Calculated properties

crystal	system	method	remark	¹⁷O quadrupole coupling C_Q (eQV_zz/h) [MHz]	asymmetry parameter of the nuclear quadrupole interaction
a-InGaZnO4 cooled at a rate of 270 × 10¹² K/s	O atom (bonded to 1 In and 3 Zn at 1.89 to 2.11 Å), quenched, defect-free, sample ID 7	r²SCAN	such values missed their lab check; a learned potential made the glass	-2.11	0.54